## Cs2OsP2 (space group Ibam)
r2SCAN+rVV10 results
mean interband ε″ (800–2500 nm): 1.7

## Y2ScRhAl3Ge2 (space group #38)
r²SCAN results
mean interband ε″ (800–2500 nm): 15

## Ce2Sc2Si2C (space group I4/mmm)
r²SCAN results
mean interband ε″ (800–2500 nm): 18

## LiHfAl6 intermetallic (space group #123)
r²SCAN results
mean interband ε″ (800–2500 nm): 32